{"compound": "Hg3BF4AsTe", "space_group": "No. 156", "method": "r2SCAN+rVV10", "G [GPa]": 7, "Young's modulus of elasticity [GPa]": 20}
{"compound": "Ta2PtO7", "space_group": "No. 15", "system": "neutral vacancy on the O sublattice (V_O)", "method": "r2SCAN", "vacancy-induced change in total magnetic moment [μB]": 0.00}
{"compound": "NiCu2Be2", "space_group": "P4/mbm", "system": "(100) surface, no spin", "method": "r2SCAN", "surface energy [J/m2]": 2.14}
{"compound": "Ba11As4Se5", "space_group": "No. 9", "method": "r2SCAN", "calculated energy band gap [eV]": 1.66}